When gaseous W(tBu)Cl5⁻ (doublet, anion of: (tert-butyl)pentachlorotungsten) is calculated with ωB97X-D3(BJ), the maximum Cl–W–Cl valence angle is 174 deg.
We ran RPBE//r2SCAN+rVV10 on the etch step (*Si)GeH3 + HCl(g) → *SiH + GeH3Cl(g) (HCl breaking the last Ge-Si back bond) on Si(111) with one H bonded to every outermost Si atom (1.15 nm² supercell) (remark: not checked against measurements) and found that its pre-reaction adsorption energy, negative for a bound state is 0.06 eV, its reaction energy from the separated reactants to the separated products is -0.40 eV, its E(adsorbed products) − E(separated reactants) is -0.35 eV and its energy change on desorption of the gaseous product is -0.05 eV.
When gaseous AlH(OMe)2 (name: hydridodimethoxoaluminium) is calculated with CCSD(T)//ωB97X-D3(BJ) (remark: not checked against measurements; the ion is at best metastable), the EA_ad is 0.02 eV and the vertical photodetachment energy of the anion is 0.99 eV.
We ran r2SCAN on SiGe (F-43m) at 6.25% Bi occupancy of the Si site (1.5×10²¹ Bi atoms per cm³) (neutral dopants arranged periodically in an ordered alloy, fixed undoped r2SCAN cell, without spin-orbit interaction) (remark: not checked against measurements) and found that its dopant-induced shift of the lowest CBM sublevel is -0.137 eV, its spectral weight of the lowest CBM-derived level is 87 %, its shift of the second-lowest split CBM level upon doping is 0.345 eV and its unfolded spectral weight of the second-lowest component of the split conduction band minimum is 9 %.
We ran r2SCAN on an O vacancy in a stack of amorphous SiO2 between TaN(001) electrodes with 4.0 more O per nm² (3.9 Å from the electrode's outer plane at interface 2, in the amorphous SiO2, at a site bonded to 2 Si, 8.0×10¹³ per cm²) (remark: one site in one model) and found that its minimum Si–Si separation across the vacancy is 2.31 angstrom.
We ran rev-vdW-DF2 on an adlayer of MeCp on Si-terminated ZrSi2(021) (axes c < a < b) (supercell area of 0.92 nm²) and found that its work function at a coverage of 1.1 per nm² is 4.30 eV, its mean net charge per adsorbate from Bader analysis, coverage 1.1 per nm² is -0.64 e, its work function at a coverage of 2.2 per nm² is 3.81 eV, its mean net charge per adsorbate from Bader analysis, coverage 2.2 per nm² is -0.64 e, its work function at a coverage of 3.3 per nm² is 3.85 eV and its mean net charge per adsorbate from Bader analysis, coverage 3.3 per nm² is -0.62 e.
We ran HSE06 on O interstitial in amorphous Ga2O3 (Fermi level at the CBM, chemical potential set by ½O2, site forming a peroxide-type O–O dimer in the 0 charge state, with Ga neighbors at 2.07 and 2.08 Å from one atom and 1.92 and 1.96 Å from the other) (remark: a learned potential made the glass; not checked against measurements, and a related check on crystals missed; a single hole may be bound too weakly; one site in one model) and found that its charged-state formation energy (q = -1) is -0.34 eV.
When interstitial H in amorphous InGaZnO4 of low density (5.24 g/cm³) (charge -1, as a hydroxyl whose O is bonded to Ga at 2.00 Å, In at 2.16 Å, with the next O 1.96 Å from H) is calculated with r2SCAN (remark: a learned potential made the glass; this method's wavenumbers just missed their lab check), the O-H stretching vibration wavenumber without anharmonic correction is 3552 cm^-1, the d_O-H is 0.974 angstrom and the H Bader charge is 0.60 e.
We ran ωB97M-V//ωB97X-D3(BJ) on the gas-phase ion-pair formation e⁻ + GeF4(py) → GeF3(py)⁺ + F⁻ + e⁻ (py: pyridine) (remark: not checked against measurements) and found that its reaction threshold energy from thermochemistry at 0 K is 8.09 eV.
We ran rev-vdW-DF2//r2SCAN+rVV10 on the reaction Al* + 3 F* + Sn(acac)2(g) → Al vacancy + AlF2(acac)(g) + SnF(acac)(g) at a top Al atom (originally bonded to 3 O and 3 F) on fluorinated α-Al2O3(0001), with 15.3 F per nm² (1.37 nm² cell) (remark: r2SCAN+rVV10 missed its lab check on which materials etch) and found that its total reaction energy per atom removed is 2.71 eV.
When the Si_{Al} defect in Ru2Al3 (I4/mmm) (Wyckoff position 2a of Al) is calculated with r2SCAN (remark: not checked against measurements), the relative formation energy of Si (most stable site = 0) under extreme Ru-rich conditions, at which a native defect forms at no energy cost is 0.32 eV, the relative formation energy of Si (most stable site = 0) under extreme Al-rich conditions, at which a native defect forms at no energy cost is 0.32 eV and the defect formation energy relative to the lowest-energy Si site, with chemical potentials halfway between their extremes is 0.32 eV.
We ran LAK on r2SCAN geometries on an O atom (bonded to 1 In and 2 Ga at 1.89 to 2.06 Å) in a-InGaZnO (In:Ga:Zn = 4:1:1) (no defects, quench #2) (remark: such values missed their lab check; a learned potential made the glass; the sign means little, as η is near 1) and found that its C_Q(¹⁷O) is -4.34 MHz.
We ran r2SCAN on an In atom (bonded to 5 O; to 6 O without the defect; 3.52 Å from the defect) at an O vacancy holding one H (charge +1; as H on metal; the missing O was bonded to 1 In and 2 Ga; nearest metals In at 1.9 Å, Ga at 2.4 Å, Ga at 2.7 Å, Zn at 3.2 Å and Zn at 3.3 Å) in amorphous In-Ga-Zn oxide (In:Ga:Zn = 2:1:1) (remark: such values missed their lab check, which had only other elements; a learned potential made the glass) and found that its nuclear quadrupole interaction constant C_Q(¹¹⁵In) is -203 MHz and its asymmetry η_Q of the quadrupole coupling tensor is 0.59.
We ran PBE0-D3(BJ)/SMD//B3LYP-D4 with no outer waters on [In(H2O)6]³⁺ + NH3 ⇌ [In(NH3)(H2O)5]³⁺ + H2O in water (remark: the same calculation in ωB97M-V/SMD missed its lab check; the method's mean absolute error on like measurements is 8.8 log units) and found that its log10 K_assoc at T = 25 °C is 9.7.
We ran ωB97M-V/SMD//B3LYP-D4 on the second transition state in the aqueous cleavage of the Si-O bond of SiF3-OSiH3 (a cluster model of SiO2) by HO2⁻ (keeping its O-O bond) (3 further explicit waters, etchant at 1 mol/L, associative path; at this point: Si-O forms) and found that its Si-O WBO (bond to leaving group) is 0.64, its IAO partial charge of the central Si is 1.99 e, its IAO charge on the leaving O is -1.02 e and its Si-O WBO (bond being formed) is 0.06.
We ran r2SCAN+rVV10 on rs-GaN with 33.3 cation% Dy (σ = 0, single SQS configuration, Ga32Dy16N48) (remark: this method missed its lab check) and found that its ΔE relative to wurtzite is 429.4 meV per formula unit.
We ran r2SCAN+rVV10 on H2Se on clean Cu(111) (molecularly adsorbed at 1.14 per nm²) and found that its shortest bond from adsorbate Se to surface Cu is 2.48 angstrom and its largest Se-H bond length change, adsorbed minus free molecule is 0.011 angstrom.
We ran RPBE//PBE0-D3(BJ) on the gas-phase reaction IrO2 → Ir + O2 (remark: not checked against measurements; spin-orbit coupling is treated only roughly) and found that its ΔH_r(T = 298 K) is 483.5 kJ mol⁻¹.
We ran DD-RSH-CAM on the Ir_{Al} defect in ordered In0.125Al0.875N (Cm) (ordered-alloy cell, site 4b, N coordination number 4, mean interatomic distance to these N atoms 1.90 Å) (remark: spin-orbit coupling matters here, and is left out; less sure for a partly filled d or f shell) and found that its ε(-/2-) − E_v is 4.65 eV and its E_c − ε(-/2-) is 0.57 eV.
We ran B2GP-PLYP-D3(BJ)//ωB97X-D3(BJ) on the gas-phase ion-pair formation e⁻ + SnOF → SnF⁺ + O⁻ + e⁻ (remark: not checked against measurements) and found that its reaction threshold energy from thermochemistry at 0 K is 9.20 eV.
When the cleavage of the Si–O bond by aqueous F⁻ in the Si(OH)3-OSi(OH)3 cluster model of SiO2 (1 M etchant, 6 more waters treated explicitly, associative channel) is calculated with r2SCAN-D4/SMD//B3LYP-D4 (remark: this method missed its lab check), the Δ‡G at 25 °C (greatest increase from the reactants or any preceding local minimum) is 59.5 kJ mol⁻¹ and the lg(k/s⁻¹) per bond from Eyring theory at 25 °C and c(etchant) = 1 mol/L is 2.4.
When O in place of N at the 180° domain wall on (21-30) in wurtzite AlN (an IDB* with a kink every 2½ cells, whose step moves those kinks, at -2% biaxial strain across the polar axis, charge +1, one defect per 81 Å² of wall) is calculated with PBEsol on r2SCAN+rVV10 geometries (remark: not checked against measurements; uncorrected for its images' field, which can attract the wall), the E_a for the wall step through the defect, easier direction is 0.996 eV, the energy barrier for the domain wall to step through the defect in the harder direction is 1.000 eV, the overall migration barrier of the domain wall past the defect in the easier direction is 1.317 eV and the highest overall energy barrier for domain-wall motion past the defect in the harder direction is 1.361 eV.
We ran harmonic transition-state theory on rev-vdW-DF2 on CF3C(O)2CHC(CF3)O(ads) → CHC(CF3)O(ads) + CF3C(O)O(ads) on Ir(111) (remark: this method missed its lab check on barriers) and found that its log10(k_f/s⁻¹) at 200 °C is 11.5, its log10(k_f/s⁻¹) at 300 °C is 11.8, its log10(k_f/s⁻¹) at 400 °C is 12.0 and its 300 °C reverse rate constant per site at unit coverages, log10(k/s⁻¹) is 2.7.
When ZnMe2 adsorbed on bare Mo(110) (molecularly adsorbed at 0.89 per nm²) is calculated with r2SCAN+rVV10 (remark: at best metastable, as a reacted form is lower in r2SCAN+rVV10), the shortest bond from adsorbate Zn to surface Mo is 2.59 angstrom, the shortest bond from adsorbate C to surface Mo is 2.69 angstrom, the largest Zn-C bond length change, adsorbed minus free molecule is 0.071 angstrom and the largest C-H bond length change, adsorbed minus free molecule is 0.011 angstrom.